Calculated properties

chalcopyrite Ga$_{2}$SbAs
functional: G₀W₀@r²SCAN (with r²SCAN's spin-orbit coupling added)
calculated spin-orbit-corrected G0W0 minimum direct gap: 0.93 eV
calculated direct QP gap minus fundamental QP gap (G_0W_0, SOC included): 0.00 eV

trirutile-type magnesium tantalate
functional: G₀W₀@r²SCAN (with r²SCAN's spin-orbit coupling added)
calculated spin-orbit-corrected G0W0 minimum direct gap: 4.85 eV
calculated direct QP gap minus fundamental QP gap (G_0W_0, SOC included): 0.05 eV

orthorhombic Au$_{2}$CdGeS$_{4}$ [Pna2$_{1}$, No. 33]
functional: G₀W₀@r²SCAN (with r²SCAN's spin-orbit coupling added)
calculated spin-orbit-corrected G0W0 minimum direct gap: 3.15 eV
calculated direct QP gap minus fundamental QP gap (G_0W_0, SOC included): 0.10 eV

tetragonal BeCd$_{4}$Te$_{5}$ [I$\bar{4}$, No. 82]
functional: G₀W₀@r²SCAN (with r²SCAN's spin-orbit coupling added)
calculated spin-orbit-corrected G0W0 minimum direct gap: 1.96 eV
calculated direct QP gap minus fundamental QP gap (G_0W_0, SOC included): 0.00 eV

orthorhombic calcium tellurate [Pbcn, No. 60]
functional: G₀W₀@r²SCAN (with r²SCAN's spin-orbit coupling added)
calculated spin-orbit-corrected G0W0 minimum direct gap: 5.41 eV
calculated direct QP gap minus fundamental QP gap (G_0W_0, SOC included): 0.00 eV

tetragonal SnLi$_{2}$GeS$_{4}$ [I$\bar{4}$2m, No. 121]
functional: G₀W₀@r²SCAN (with r²SCAN's spin-orbit coupling added)
calculated spin-orbit-corrected G0W0 minimum direct gap: 2.62 eV
calculated direct QP gap minus fundamental QP gap (G_0W_0, SOC included): 0.05 eV

B20 ruthenium monosilicide
functional: G₀W₀@r²SCAN (with r²SCAN's spin-orbit coupling added)
calculated spin-orbit-corrected G0W0 minimum direct gap: 0.48 eV
calculated direct QP gap minus fundamental QP gap (G_0W_0, SOC included): 0.11 eV

CuAu-ordered AlGaAs$_{2}$
functional: G₀W₀@r²SCAN (with r²SCAN's spin-orbit coupling added)
calculated spin-orbit-corrected G0W0 minimum direct gap: 2.04 eV
calculated direct QP gap minus fundamental QP gap (G_0W_0, SOC included): 0.06 eV

BaCN2 [R-3c]
functional: G₀W₀@r²SCAN (with r²SCAN's spin-orbit coupling added)
calculated spin-orbit-corrected G0W0 minimum direct gap: 4.15 eV
calculated direct QP gap minus fundamental QP gap (G_0W_0, SOC included): 0.00 eV

monoclinic Ba$_{2}$SiTe$_{4}$ [P2$_{1}$/m, No. 11]
functional: G₀W₀@r²SCAN (with r²SCAN's spin-orbit coupling added)
calculated spin-orbit-corrected G0W0 minimum direct gap: 2.35 eV
calculated direct QP gap minus fundamental QP gap (G_0W_0, SOC included): 0.06 eV

triclinic Al$_{3}$Sr$_{3}$N$_{5}$ [P$\bar{1}$, No. 2]
functional: G₀W₀@r²SCAN (with r²SCAN's spin-orbit coupling added)
calculated spin-orbit-corrected G0W0 minimum direct gap: 3.94 eV
calculated direct QP gap minus fundamental QP gap (G_0W_0, SOC included): 0.19 eV

Ag2GeO3 [P212121]
functional: G₀W₀@r²SCAN (with r²SCAN's spin-orbit coupling added)
calculated spin-orbit-corrected G0W0 minimum direct gap: 1.65 eV
calculated direct QP gap minus fundamental QP gap (G_0W_0, SOC included): 0.07 eV